First-principles data

According to PBEsol, a (010)-oriented TaRu6Ga5 surface (Cmmm, No. 65) (d_slab = 19.2 Å) has a work function of 4.8 eV. According to HSEsol, a nanosheet of NbNiTe5 (Cmcm, No. 63) (thickness 1 layer) (remark: doubtful) has a work function of 5.0 eV. At the r²SCAN level, HfZr2Rh3 (Immm, No. 71) shows a calculated band gap of 0.0 eV. According to revTPSS, TaW3S4Se4 (Pmm2, No. 25) has a density of states within about 0.4 eV of the Fermi level of 0.283 states/eV per atom. At the SevenNet-0+D3(BJ) (machine-learned potential) level, a nanosheet of Sn3ZnO4 (Amm2, No. 38) (3-layer) shows a cleavage energy of 0.4 J/m². At the rVV10 level, Sn substituting for Se in α-germanium selenide (Pnma, No. 62) (on 1 of 16 sublattice sites) shows a substitution energy of 1.9 eV. At the WC level, a (100)-oriented NbPd4 surface (I4/m, No. 87) (d_slab = 12.5 Å) (remark: doubtful: it includes the strain energy of another functional's geometry) shows a surface energy of 2.4 J/m². According to PBEsol, a neutral missing Ni atom in MoPt3Ni3 (P63/m, No. 176) (28-atom simulation cell) has a density of states within about 0.4 eV of the Fermi level of 0.986 states/eV per atom. According to PBEsol, half-Heusler ZrPdGe has an elastic constant C44 of 74.81 GPa, a Poisson's ratio (Hill average) of 0.320, a longitudinal speed of sound in a polycrystal of 5.301 km/s, a transverse speed of sound in a polycrystal of 2.728 km/s and an elastic Debye temperature of 341.8 K. At the HISS level, a (11-20)-oriented α-gallium oxide surface (R-3c, No. 167) (d_slab = 10.0 Å) shows a calculated smallest direct gap of 4.337 eV. When bulk Ga2O3 (α (corundum), R-3c) is measured, the smallest direct gap is 5.3 eV. At the PBEsol level, PbSn4S5 (I4, No. 79) shows a volume of 24 Å³ per atom. At the PBEsol+U level, TiTaO4 (P2/c, No. 13) shows a net magnetic moment of 0.2 μB per atom.